Computed values

| compound | symmetry | system | theory | K_0 [GPa] |
|---|---|---|---|---|
| WMo3 | Fm-3m, cubic | at 5 gigapascals | r2SCAN meta-GGA | 306 |
| KLaO2 | P63/mmc | at 10 GPa | r2SCAN meta-GGA | 113 |